Calculations on a struck O lattice atom in IGZO (layered Ga/Zn-ordered phase, b < a < c, coordinated to 1 Ga + 3 In, 182 atoms, T = 0 K, direction about 3° from [001] at 56° to the closest bond, passing 1.7 Å from the O atom 4.5 Å along the path, one run at 15.7 eV recoil) with r2SCAN molecular dynamics (remark: may be off, as a trajectory didn't conserve energy well) yield a potential energy over the perfect crystal's (at 2.45 fs) of 0.77 eV, a potential energy over the perfect crystal's (at 4.09 fs) of 1.84 eV, a potential energy over the perfect crystal's (at 5.76 fs) of 3.13 eV, a potential energy over the perfect crystal's (at 8.37 fs) of 5.05 eV, a potential energy over the perfect crystal's (at 12.2 fs) of 6.87 eV and a potential energy over the perfect crystal's (at 18.96 fs) of 7.67 eV.